Simulation summary

AgSc(CO3)2 [P63/m] | r2SCAN | B0 79 GPa
Li2HoYTe4 [P3m1] | r²SCAN+rVV10 | B0 33 GPa
Sc7HfW11SbO48 [P1] | r2SCAN | B0 34 GPa
BaLaHf2N4 [P4mm] | r2SCAN | B0 126 GPa
Ca4Bi6O13 [Amm2] | r2SCAN | B0 64 GPa
MnFe6Al3 [P21/m] | r2SCAN | B0 131 GPa
TiV2MoO10 [P21] | r²SCAN+U | B0 41 GPa
Ag4Hg3Sn2Se9 [P1] | r²SCAN+rVV10 | B0 35 GPa
Ba2TiO4 [I4/mmm] | r2SCAN | B0 114 GPa
Ti2AuC [P4/nmm] | LDA | B0 205 GPa
In3AlN4 [I-42m] | r²SCAN+rVV10 | B0 160 GPa
Mo6Ni3GeN2 [C2] | r2SCAN | B0 272 GPa
HfTi5N6 [C2/m] | r2SCAN | B0 287 GPa
ScNbFeAl3 [P-3m1] | r2SCAN | B0 123 GPa
D022 NbAl3 [I4/mmm] | r²SCAN+rVV10 | B0 138 GPa
La2Ta2O7Cl2 [C2/m] | r2SCAN | B0 133 GPa
TiO2-OI [Pbca] | r2SCAN | B0 234 GPa [measured: TiO2 (rutile, P42/mnm): bulk modulus 203 GPa (isothermal, pressure derivative assumed 4, static compression)]
ZrSnO4 [P2/c] | PBEsol | B0 169 GPa
MgGa2GeP4 [Pc] | r2SCAN | B0 78 GPa
ScGeS [P4/nmm] | r2SCAN | B0 94 GPa
MoSi2-type FeAl2 | r2SCAN | B0 126 GPa
NaTa7Nb2C9 [P4/mmm] | r2SCAN | B0 207 GPa
Ba3SrIn4O10 [P42/mmc] | r2SCAN | B0 108 GPa
In3AsTe3 [Cm] | r²SCAN+rVV10 | B0 33 GPa
CsWMoO6F [P1] | r²SCAN+rVV10 | B0 47 GPa
Ti5CoSb2 [I4/mcm] | r2SCAN | B0 118 GPa
NaAg3O4 [Pm-3n] | r2SCAN | B0 137 GPa
Zn5SeS4 [I-4] | r²SCAN+rVV10 | B0 78 GPa
Cu2MgGeSe4 [I-42m] | r2SCAN | B0 63 GPa
NiMoO4 [P-1] | r²SCAN+U+rVV10 | B0 141 GPa
Ti2GeN [P63/mmc] | r2SCAN | B0 180 GPa
Sc2AlC MAX phase | PBEsol | B0 92 GPa